At the TM level, AuCu4In [F-43m] shows a volume of 13.7 Å³ per atom.
At the OFR2 level, Ba2SrCa [P4mm] shows a volume of 54.2 Å³ per atom.
At the PET-OMat-S (machine-learned potential) level, Ag4InSn [C2/m, No. 12] shows a volume of 20.1 Å³ per atom.
According to r²SCAN, Mg2CdZnTe2Se2 [Pmm2] has a volume of 29.2 Å³ per atom.
According to OFR2, ordered Mg0.5Zn0.5O [I41/amd, No. 141] has a volume of 9.5 Å³ per atom.
According to PET-OMAD-S (machine-learned potential), BaRh2AsP [I4mm] has a volume of 20.0 Å³ per atom.
According to PET-OMat-S (machine-learned potential), CoGe2 [Cmce] (-1.5% biaxial strain in the (001) plane) has a volume of 14.4 Å³ per atom.
At the GGA-PBEsol level, CGe2Si4Sn [Cm, No. 8] (-4.5% biaxial strain in the (001) plane) shows a volume of 18.0 Å³ per atom.
At the revPBE0 level, MnNiF6 [R-3] shows a volume of 12.7 Å³ per atom.
At the PET-OMAD-S (machine-learned potential) level, AsGa3P2 [Imm2, No. 44] shows a volume of 20.9 Å³ per atom.
According to GGA-PBEsol, Au2GaMgZn [P3m1, No. 156] has a volume of 18.0 Å³ per atom.
At the HSE level, MgCu2Ga2S5 [Cm] shows a volume of 19.7 Å³ per atom.